When the 11 non-hydroxyl O atoms (those within 4 Å of the defect) at interstitial H (charge +1; as a hydroxyl; nearest metals Ga at 2.4 Å, Zn at 2.6 Å, Zn at 2.7 Å, Zn at 2.8 Å and Ga at 3.2 Å) in amorphous indium gallium zinc oxide with an atomic ratio of In:Ga:Zn = 1:3:6 is calculated with r2SCAN (remark: not checked against measurements; a learned potential made the glass; without the cell's charged background, about 0.2 eV higher per unit of positive charge), the average O 1s XPS binding-energy shift (initial-state approximation, referenced to the same atoms without the defect) is 0.07 eV. We ran r2SCAN on the 10 non-hydroxyl O atoms (those within 4 Å of the defect) at interstitial H (charge -1; as a hydroxyl; nearest metals Zn at 2.5 Å, Zn at 2.5 Å, Zn at 2.6 Å, Zn at 2.6 Å and In at 2.7 Å) in amorphous indium zinc oxide with an atomic In:Zn ratio of 1:2 (remark: not checked against measurements; a learned potential made the glass; it may ionize in a larger cell; metals trap two of the electrons, and in HSE06 such forms are almost never as stable as charge +1; without the cell's charged background, about 0.2 eV higher per unit of positive charge) and found that its average O 1s XPS binding-energy shift (initial-state approximation, referenced to the same atoms without the defect) is -0.27 eV. We ran PBEsol on r2SCAN geometries on the model's 5 O atoms bonded to three W and one Si in the amorphous SiO2 in a stack of metal-insulator-metal stack (amorphous SiO2, W(110) electrodes, O excess of 1.8 atoms/nm²) (remark: atoms' shifts narrowly missed their lab check; one small model of the interface; the stack has a lower, rebuilt form; the shift's zero is unsure by a few tenths of an eV) and found that its mean O 1s binding energy shift in the initial-state approximation, relative to the average binding energy in amorphous SiO2 at 3–5.5 Å from the metal is 1.14 eV, its minimum initial-state ΔEB(O 1s) relative to the mean EB at 3–5.5 Å from the metal in amorphous SiO2 is 1.01 eV and its upper end of the range of initial-state O 1s XPS shifts relative to the mean line 3 to 5.5 Å away from the metal in amorphous SiO2 is 1.36 eV. When the 10 O atoms (those within 4 Å of the defect) at an O vacancy (charge +2; the missing O was bonded to 2 In and 1 Ga; nearest metals In at 2.2 Å, Ga at 2.5 Å, In at 2.5 Å, Zn at 3.4 Å and In at 3.9 Å) in amorphous indium gallium zinc oxide with an atomic ratio of In:Ga:Zn = 1:1:2 is calculated with r2SCAN (remark: not checked against measurements; a learned potential made the glass; includes a lasting rearrangement of the glass; without the cell's charged background, about 0.2 eV higher per unit of positive charge), the average O 1s XPS binding-energy shift (initial-state approximation, referenced to the same atoms without the defect) is 0.13 eV. When the 11 non-hydroxyl O atoms (those within 4 Å of the defect) at interstitial H (charge +1; as a hydroxyl; nearest metals Ga at 2.4 Å, Ga at 2.6 Å, Zn at 2.6 Å, Zn at 2.6 Å and Zn at 2.6 Å) in amorphous gallium zinc oxide with an atomic Ga:Zn ratio of 1:1 is calculated with r2SCAN (remark: not checked against measurements; a learned potential made the glass; includes a lasting rearrangement of the glass; without the cell's charged background, about 0.2 eV higher per unit of positive charge), the average O 1s XPS binding-energy shift (initial-state approximation, referenced to the same atoms without the defect) is 0.03 eV. When the 81 O atoms in amorphous indium zinc oxide with an atomic In:Zn ratio of 1:3 (pristine, quenched model 3) is calculated with r2SCAN (remark: not checked against measurements; a learned potential made the glass), the mean O 1s core-level binding-energy shift in the initial-state approximation for the 25 sites coordinated by 2 In and 2 Zn, referenced to the mean of all O sites is 0.10 eV, the mean O 1s core-level binding-energy shift in the initial-state approximation for the 30 sites coordinated by 1 In and 3 Zn, referenced to the mean of all O sites is 0.06 eV and the site-averaged O 1s binding energy shift ΔEB neglecting final-state effects for the 16 atoms with a first coordination shell of 4 Zn, relative to the overall O average is -0.16 eV. We ran r2SCAN on the 11 O atoms (those within 4 Å of the defect) at an O vacancy (charge +2; the missing O was bonded to 3 In and 1 Zn; nearest metals In at 2.4 Å, In at 2.6 Å, Zn at 2.8 Å, In at 3.2 Å and Zn at 3.3 Å) in amorphous InGaZnO4 of low density (5.24 g/cm³) (remark: not checked against measurements; a learned potential made the glass; includes a lasting rearrangement of the glass; without the cell's charged background, about 0.2 eV higher per unit of positive charge) and found that its average O 1s XPS binding-energy shift (initial-state approximation, referenced to the same atoms without the defect) is 0.02 eV. When the 12 O atoms (those within 4 Å of the defect) at an O vacancy (charge 0; the missing O was bonded to 3 In and 1 Ga; nearest metals In at 1.7 Å, Ga at 1.7 Å, In at 2.6 Å, In at 2.8 Å and In at 3.5 Å) in amorphous indium gallium zinc oxide with an atomic ratio of In:Ga:Zn = 3:1:1 is calculated with r2SCAN (remark: not checked against measurements; a learned potential made the glass), the average O 1s XPS binding-energy shift (initial-state approximation, referenced to the same atoms without the defect) is 0.05 eV. We ran PBEsol on r2SCAN geometries on the model's 2 O atoms bonded to two Mo and one Al in the amorphous Al2O3 in a stack of metal-insulator-metal stack (amorphous Al2O3, Mo(110) electrodes, O excess of 6.2 atoms/nm²) (remark: atoms' shifts narrowly missed their lab check; one small model of the interface; the stack has a lower, rebuilt form; the shift's zero is unsure by a few tenths of an eV) and found that its mean O 1s binding energy shift in the initial-state approximation, relative to the average binding energy in amorphous Al2O3 at 3–5.5 Å from the metal is -0.02 eV, its minimum initial-state ΔEB(O 1s) relative to the mean EB at 3–5.5 Å from the metal in amorphous Al2O3 is -0.14 eV and its upper end of the range of initial-state O 1s XPS shifts relative to the mean line 3 to 5.5 Å away from the metal in amorphous Al2O3 is 0.10 eV. When the 13 O atoms (those within 4 Å of the defect) at an O vacancy (charge +2; the missing O was bonded to 3 In and 1 Ga; nearest metals Ga at 1.9 Å, In at 2.3 Å, In at 2.5 Å, In at 2.5 Å and In at 3.4 Å) in amorphous indium gallium oxide with an atomic In:Ga ratio of 3:1 is calculated with r2SCAN (remark: not checked against measurements; a learned potential made the glass; includes a lasting rearrangement of the glass; without the cell's charged background, about 0.2 eV higher per unit of positive charge), the average O 1s XPS binding-energy shift (initial-state approximation, referenced to the same atoms without the defect) is 0.08 eV. We ran PBEsol on HSE06 geometries on the model's 7 O atoms bonded to four Hf in the amorphous HfO2 in a stack of HfO2/SiO2 on Si(001) (remark: atoms' shifts narrowly missed their lab check; one small model of the interface; includes this model's interface dipole) and found that its mean O 1s binding energy shift in the initial-state approximation with respect to the average line position within the amorphous SiO2 on top of the channel is 0.11 eV, its min. ΔEB(O 1s) (initial state, relative to mean EB inside amorphous SiO2 on the channel top surface) is -0.25 eV and its initial-state shift of the oxygen 1s binding energy (highest value, relative to the mean inside the amorphous SiO2 on the channel's upper face) is 0.58 eV. When the 12 non-hydroxyl O atoms (those within 4 Å of the defect) at interstitial H (charge -1; as a hydroxyl; nearest metals In at 2.6 Å, In at 2.7 Å, In at 2.8 Å, In at 2.8 Å and Zn at 3.1 Å) in amorphous indium gallium zinc oxide with an atomic ratio of In:Ga:Zn = 4:2:3 is calculated with r2SCAN (remark: not checked against measurements; a learned potential made the glass; it may ionize in a larger cell; metals trap two of the electrons, and in HSE06 such forms are almost never as stable as charge +1; includes a lasting rearrangement of the glass; without the cell's charged background, about 0.2 eV higher per unit of positive charge), the average O 1s XPS binding-energy shift (initial-state approximation, referenced to the same atoms without the defect) is -0.22 eV.